Simulation summary

hafnium triselenide (P2₁/m, monoclinic), Bi_{Se} (site 2 of 3), on 1 of 24 sublattice sites by rVV10 (remark: doubtful) → substitution energy 0.99 eV
Al₄AuCaGe₂ (R-3m, rhombohedral), In_{Al} (next to 1 Au and 3 Ge), on 1 of 16 sublattice sites by hybrid DFT (HSE06) → substitution energy 0.45 eV
tantalum digermanide (P3₂12, trigonal), Mo_{Ta}, on 1 of 9 sublattice sites by DFT (PBEsol) → substitution energy 0.43 eV
Ni₃PtCo₃Mn (Pmm2, orthorhombic), Fe_{Pt}, on 1 of 4 sublattice sites by DFT (PBEsol) → substitution energy -0.01 eV
In₈Co (P31m, trigonal), Mg_{In} (next to 9 In), on 1 of 24 sublattice sites by vdW-DF-cx (remark: doubtful: it includes the strain energy of another functional's geometry) → substitution energy -0.06 eV
W₂Ti₂C₃ (R3m, rhombohedral), Nb_{Ti} (3-fold site), on 1 of 8 sublattice sites by DFT (r2SCAN) → substitution energy 0.32 eV
Ta2VRu5 (Pbam), Ti substituting for V, 1 in 4 by DFT (r2SCAN) → substitution energy -0.58 eV
NiPd₃ (C2/m, monoclinic), Fe_{Pd} (site 1 of 3), on 1 of 24 sublattice sites by DFT (PBEsol) → substitution energy -0.56 eV
enargite-type copper selenophosphate, Te_{P}, on 1 of 4 sublattice sites by hybrid DFT (HSE06) (remark: doubtful: it includes the strain energy of another functional's geometry) → substitution energy 1.92 eV
TaLa₂KO₆ (C2/m, monoclinic), Cl_{O} (site 1 of 4), on 1 of 24 sublattice sites by SevenNet-0 (machine-learned potential) → substitution energy 3.21 eV
gadolinium titanate (Fd-3m, cubic), Hf_{Gd}, on 1 of 8 sublattice sites by vdW-DF2 (remark: doubtful: it includes the strain energy of another functional's geometry) → substitution energy 0.95 eV
magnesium tetraphosphide (P-1, triclinic), Pb_{P} (4-fold site), on 1 of 24 sublattice sites by DFT (r2SCAN) → substitution energy 2.04 eV
Ni₇Ti₅ (P-3m1, trigonal), Al_{Ni} (12-fold site), on 1 of 21 sublattice sites by DFT (PBEsol) → substitution energy -0.34 eV
VNbTi₂O₈ (Immm, orthorhombic), Zr_{Ti}, on 1 of 8 sublattice sites by hybrid DFT (HSE06) (remark: doubtful: it includes the strain energy of another functional's geometry) → substitution energy -0.82 eV
Ca2Al2O5 (Ima2), Se substituting for O (site 3 of 3), 1 in 20 by OFR2 (remark: doubtful: it includes the strain energy of another functional's geometry) → substitution energy 4.49 eV
L12 FeNi₃ (Pm-3m, cubic), Ge_{Fe}, on 1 of 8 sublattice sites by DFT (PBEsol) → substitution energy -0.76 eV
Mg2AgInS4 (I-42m), Ga substituting for Mg, 1 in 10 by DFT (r2SCAN) → substitution energy 2.97 eV
AgHg2AlTe4 (I-42m), Pt substituting for Ag, 1 in 4 by mBEEF (remark: doubtful: it includes the strain energy of another functional's geometry) → substitution energy 0.98 eV
Sn₂Mg (R32, rhombohedral), Zn_{Mg}, on 1 of 8 sublattice sites by rev-vdW-DF2 (remark: doubtful: it includes the strain energy of another functional's geometry) → substitution energy 0.44 eV
ZnSrC₂N₄ (P2₁/m, monoclinic), Se_{N} (site 2 of 3), on 1 of 16 sublattice sites by DFT (r2SCAN) (remark: doubtful: the cell isn't fully relaxed) → substitution energy 2.55 eV
AuNi₃C (Pm-3m, cubic), Ga_{Au}, on 1 of 8 sublattice sites by PET-OMat-S (machine-learned potential) → substitution energy -1.27 eV
Nb₅Ba₂O₉ (P4/mmm, tetragonal), K_{Ba}, on 1 of 4 sublattice sites by BEEF-vdW → substitution energy 1.60 eV
HgZn6Te7 (P1), As substituting for Te (site 1 of 7), 1 in 14 by DFT (PBEsol) → substitution energy 0.87 eV
pentaniobium trisilicide (Fmmm, orthorhombic), Au_{Nb} (11-fold site), on 1 of 20 sublattice sites by PET-OMat-S (machine-learned potential) → substitution energy 1.97 eV